First-principles data

RPA@r²SCAN predicts that KBC [P63/mmc] has a formation energy of 0.14 eV per atom.
AM05 gives La$_{2}$IrAg [#11] (remark: doubtful: it includes the strain energy of another functional's geometry) a formation energy of -0.48 eV per atom.
r2SCAN predicts that ScInAlN3 [P-3m1] has a formation energy of -1.08 eV per atom.
r2SCAN predicts that Cu$_{3}$TaS$_{2}$Te$_{2}$ [#35] has a formation energy of -0.53 eV per atom.
PBEsol gives CuIn2AsSe2 [I-4m2] a formation energy of -0.32 eV per atom.
PBEsol gives Co4HfNbSi4 [Cmmm] a formation energy of -0.73 eV per atom.
HSE06 gives ordered Sn$_{0.25}$Ge$_{0.5}$Si$_{0.25}$O$_{2}$ [#81] a formation energy of -1.89 eV per atom.
PBEsol predicts that La4Sc2O9 [P3m1] has a formation energy of -3.39 eV per atom.
SevenNet-0 (machine-learned potential) predicts that CuAlC$_{4}$N$_{4}$ [#215] has a formation energy of 0.17 eV per atom.
rev-vdW-DF2 gives ordered Ta$_{0.5}$Nb$_{0.5}$ [#227] a formation energy of 0.00 eV per atom.
BEEF-vdW predicts that ordered Ga$_{0.75}$Al$_{0.25}$P [#25] has a formation energy of -0.49 eV per atom.
LDA gives ordered Ta$_{1.5}$Nb$_{0.5}$VC$_{3}$ [#156] a formation energy of -0.56 eV per atom.
r²SCAN+D3(BJ)-ATM predicts that zinc metasilicate (ZnSiO$_{3}$) [#161] has a formation energy of -2.30 eV per atom. As measured, ZnSiO3 (phase not stated) has a formation enthalpy of -1260 kJ/mol (298 K).
r2SCAN predicts that Ga$_{7}$P$_{2}$N$_{4}$Sb [#160] has a formation energy of -0.22 eV per atom.
PET-OMAD-S (machine-learned potential) gives In4Sb3P [P-43m] a formation energy of -0.08 eV per atom.
PBEsol predicts that SrCd$_{2}$Si$_{2}$ [#139] has a formation energy of -0.25 eV per atom.
MACE-MPA-0+D3(BJ) (machine-learned potential) gives CdSc$_{2}$O$_{4}$ [#227] a formation energy of -3.04 eV per atom.
PBEsol predicts that LiFeTi$_{2}$O$_{6}$ [#146] (remark: not the ground state) has a formation energy of -2.51 eV per atom.
LDA gives ordered AlP$_{0.75}$Sb$_{0.25}$ [#156] a formation energy of -0.43 eV per atom.
vdW-DF2 gives LiLaScCd [#216] (remark: doubtful: it includes the strain energy of another functional's geometry) a formation energy of -0.08 eV per atom.
vdW-DF3-opt1 predicts that HfTi$_{2}$Os$_{3}$Al$_{6}$ [#44] has a formation energy of -0.48 eV per atom.
HSE06 gives Y2AuCu3 [P4mm] (remark: doubtful: it includes the strain energy of another functional's geometry) a formation energy of -0.38 eV per atom.
LDA predicts that MnCo$_{4}$InGa$_{2}$ [#47] (remark: doubtful: it includes the strain energy of another functional's geometry) has a formation energy of -0.09 eV per atom.
OFR2 gives CaYCuAg [F-43m] a formation energy of -0.17 eV per atom.
SOGGA gives Ta$_{3}$MoGe$_{2}$C$_{2}$ [#156] a formation energy of -0.49 eV per atom.
OFR2 gives TiNi$_{4}$Al$_{5}$ [#123] a formation energy of -0.62 eV per atom.
r²SCAN+SOC predicts that VWGe4 [C2/m] has a formation energy of 0.02 eV per atom.
SCAN gives BaLaCu2As2 [P-3m1] (remark: doubtful: it includes the strain energy of another functional's geometry) a formation energy of -0.96 eV per atom.
LDA predicts that NbNi3Si4 [R3] (remark: doubtful: it includes the strain energy of another functional's geometry) has a formation energy of -0.41 eV per atom.
r2SCAN gives Au2 Ge1 S4 Zn1 [I-42m, tetragonal] a formation energy of -0.29 eV per atom.
optB88-vdW predicts that sodium tetrathiophosphate (Na$_{3}$PS$_{4}$) [#31] (remark: doubtful: it includes the strain energy of another functional's geometry) has a formation energy of -0.99 eV per atom.
r2SCAN predicts that ruthenium monoaluminide (RuAl) [#123] has a formation energy of -0.72 eV per atom. As measured, RuAl (Pm-3m) has a formation enthalpy of -120 kJ/mol, or -0.64 eV/atom.